DFT results

* GaAlSb2 in Pmm2, Sn substituting for Ga (site 3 of 3), 1 in 6: HSE06 calculated largest energy gap near the Fermi level 0.880 eV, calculated E_gap (HOMO-LUMO) 0.000 eV